## Pr2C3N6 in C2/m, no. 12
r2SCAN results
elongation of the equilibrium morphology: 1.658
Wulff shape flatness: 1.31
percentage of total facet area from the dominant form in the equilibrium morphology: 35 %
average surface energy of the equilibrium crystal shape: 0.65 J m⁻²
E_form (5 nm NP): -0.785 eV/atom
Wadell sphericity of the Wulff polyhedron: 0.85

## scheelite-type WCaO4
r2SCAN+rVV10 results
elongation of the equilibrium morphology: 1
Wulff shape flatness: 1.15
percentage of total facet area from the dominant form in the equilibrium morphology: 35 %
average surface energy of the equilibrium crystal shape: 0.85 J m⁻²
E_form (5 nm NP): -2.827 eV/atom
Wadell sphericity of the Wulff polyhedron: 0.95